First-principles data

1. YIrP [#109]: linear response in PBEsol electron-phonon coupling constant λ 0.84